First-principles data

| crystal | theory | remark | result |
|---|---|---|---|
| amorphous Ta94Pb6 oxide | r²SCAN with HSE06's shift | a learned potential made the glass | theoretical Tauc band gap 4.59 eV; real part of the refractive index at 633 nm 2.100 |
| SiO2–B2O3 glass (74.2 mol% SiO2, 25.8 mol% B2O3) | r²SCAN+rVV10 | a learned potential made the glass | mass density (ρ) 2.074 g/cm^3; Young's modulus E 43.3 GPa; average cation coordination 3.58; mean bond length 1.533 angstrom; formation energy -2.80 eV/atom |
| Ge33Te49S18 glass (at.%) | r²SCAN with HSE06's shift | a learned potential made the glass | real part of the refractive index at 1550 nm 3.754 |
| Sb5Se95 glass (at.%) | r²SCAN with HSE06's shift | a learned potential made the glass | real part of the refractive index at 1550 nm 2.723 |
| ZnO–WO3–GeO2 glass (70 mol% ZnO, 20 mol% WO3, 10 mol% GeO2) | DFT-r2SCAN | a learned potential made the glass | DC dielectric constant 12.2 |
| TiO2–Nb2O5–PbO glass (86 mol% TiO2, 7.5 mol% Nb2O5, 6.5 mol% PbO) | r²SCAN with HSE06's shift | a learned potential made the glass | theoretical Tauc band gap 3.89 eV; real part of the refractive index at 633 nm 2.422 |
| amorphous Fe57Co30B13 | DFT-r2SCAN | a learned potential made the glass | mass density (ρ) 7.794 g/cm^3; average coordination number 12.4; mean bond length 2.500 angstrom; formation energy 0.0407 eV/atom |
| amorphous Al35La31Ta20Si14 oxide | a learned potential | - | mass density (ρ) 5.225 g/cm^3; atomic number density 72.04 atoms/nm³; mean coordination of the cations 5.544 |
| B40Mo50N10 glass | DFT-r2SCAN | a learned potential made the glass | mass density (ρ) 8.057 g/cm^3; average coordination number 10.2; mean bond length 2.469 angstrom; formation energy -0.129 eV/atom |
| Ga2O3–SiO2–WO3–ZnO glass (19 mol% Ga2O3, 33.3 mol% SiO2, 23.8 mol% WO3, 23.8 mol% ZnO) | r²SCAN with HSE06's shift | a learned potential made the glass | theoretical Tauc band gap 4.38 eV; real part of the refractive index at 633 nm 1.768 |
| Ge36Te32Se32 glass (at.%) | r²SCAN with HSE06's shift | a learned potential made the glass | real part of the refractive index at 1550 nm 3.308 |
| Ge25As24S51 glass (at.%) | r²SCAN+D3 | a learned potential made the glass | formation energy -0.151 eV/atom |
| Ge6As9Se72S13 glass (at.%) | r²SCAN with HSE06's shift | a learned potential made the glass; this method failed a lab check: Tauc gap, between like materials | theoretical Tauc band gap 1.60 eV |
| amorphous Hf50Lu38Al12 oxynitride with 50% N | r²SCAN+rVV10 | a learned potential made the glass | mass density (ρ) 9.201 g/cm^3; Young's modulus E 139 GPa; average cation coordination 5.53; mean bond length 2.164 angstrom; formation energy -2.63 eV/atom |
| glassy Fe68Co22B5P5 (at.%) | DFT-r2SCAN | a learned potential made the glass | mass density (ρ) 7.660 g/cm^3; average coordination number 12.5; mean bond length 2.542 angstrom; formation energy 0.0270 eV/atom |
| As15Se73S12 glass (at.%) | r²SCAN with HSE06's shift | a learned potential made the glass; this method failed a lab check: Tauc gap, between like materials | theoretical Tauc band gap 1.49 eV |
| amorphous Si51Li33B16 oxide | r²SCAN with HSE06's shift | a learned potential made the glass | theoretical Tauc band gap 6.98 eV; real part of the refractive index at 633 nm 1.500 |
| amorphous Hf71Lu29 oxynitride with 50% N | r²SCAN+rVV10 | a learned potential made the glass | mass density (ρ) 9.974 g/cm^3; Young's modulus E 139 GPa; average cation coordination 5.76; mean bond length 2.175 angstrom; formation energy -2.69 eV/atom |
| SiO2–B2O3–P2O5 glass (68.4 mol% SiO2, 25 mol% B2O3, 6.6 mol% P2O5) | r²SCAN with HSE06's shift | a learned potential made the glass | theoretical Tauc band gap 7.95 eV; real part of the refractive index at 633 nm 1.458 |
| Ge5As27Se68 glass (at.%) | r²SCAN+rVV10 | a learned potential made the glass | mass density (ρ) 4.314 g/cm^3; Young's modulus E 14.1 GPa; average coordination number 2.37; mean bond length 2.408 angstrom; formation energy -0.0425 eV/atom |
| Si0.78Al0.22O0.76N0.76 glass | DFT-r2SCAN | a learned potential made the glass | DC dielectric constant 7.61 |
| Ga7Ge34As11S48 glass (at.%) | r²SCAN+D3 | a learned potential made the glass | formation energy -0.238 eV/atom |
| Ge14Se86 glass (at.%) | r²SCAN with HSE06's shift | a learned potential made the glass; this method failed a lab check: Tauc gap, between like materials | theoretical Tauc band gap 1.61 eV |
| Ge7Sb32Se61 glass (at.%) | r²SCAN with HSE06's shift | a learned potential made the glass; this method failed a lab check: Tauc gap, between like materials | theoretical Tauc band gap 1.51 eV |
| Ga2O3–Ta2O5–HfO2 glass (30.5 mol% Ga2O3, 25.8 mol% Ta2O5, 43.8 mol% HfO2) | DFT-r2SCAN | a learned potential made the glass | DC dielectric constant 14.8 |